DFT results

* wurtzite GaN with La on 16.7% of the cation sites, (0001) film at 0% biaxial strain, one quasi-random Ga40La8N48 cell: DFT-LDA (remark: the same calculation in r2SCAN+rVV10 missed its lab check) εxx^∞ (x ⊥ c) 6.66, high-frequency relative permittivity ε∞ along c 6.74
* Li/Hf co-substituted wurtzite GaN with cation-site fractions of 8.33% Li and 16.7% Hf, zero external stress, random alloy modelled by one Ga36Hf8Li4N48 SQS: DFT (PBEsol) (remark: the same calculation in r2SCAN+rVV10 missed its lab check) εxx^∞ (x ⊥ c) 6.17, high-frequency relative permittivity ε∞ along c 6.40
* Zn/Ti co-substituted wurtzite GaN with cation-site fractions of 16.7% Zn and 16.7% Ti, (0001) film, equibiaxial strain +2%, one SQS realization, cell contents Ga32Zn8Ti8N48: DFT (r2SCAN) (remark: the same calculation in r2SCAN+rVV10 missed its lab check) εxx^∞ (x ⊥ c) 6.25, high-frequency relative permittivity ε∞ along c 6.43
* Sr/Hf co-substituted wurtzite AlN with cation-site fractions of 25% Sr and 25% Hf, zero external stress, random alloy modelled by one Al24Sr12Hf12N48 SQS: DFT-LDA (remark: the same calculation in r2SCAN+rVV10 missed its lab check) εxx^∞ (x ⊥ c) 6.00, high-frequency relative permittivity ε∞ along c 6.12